| crystal | symmetry | functional | electron density of states mass [m_e] | effective density of conduction states at 300 K [per cm³] | distance to the next conduction band [eV] | hole mass [m_e] | hole density of states mass [m_e] | effective density of valence states at 300 K [per cm³] |
|---|---|---|---|---|---|---|---|---|
| C7H8N2O8 | P-1 | r2SCAN+rVV10 | 6.0 | 3.6e+20 | 0.18 | 10 | 13 | 1.1e+21 |